Computed values

Compound, Symmetry, System, Theory, Result
VZr₂N₃, "Immm, no. 71", -, HSE, density of states within about 0.2 eV of the Fermi level 0.150 states/eV per atom; spin polarisation near the Fermi level -29.32 %; largest spin moment on one atom 2.112 μB
Cu₄ScMg, "F4̄3m, no. 216", in the MgYCu₄ lattice, r2SCAN+SOC, density of states within about 0.2 eV of the Fermi level 0.499 states/eV per atom
GaRu₂Sc, "Fm3̄m, no. 225", in the ScCu₂Ga lattice, HSE, density of states within about 0.2 eV of the Fermi level 0.796 states/eV per atom; mean Fermi velocity 4.702 10⁵ m/s
palladium, -, "+3.6% uniaxial deformation along [110], cell otherwise fixed", HSE, density of states within about 0.2 eV of the Fermi level 1.540 states/eV per atom; mean Fermi velocity 3.681 10⁵ m/s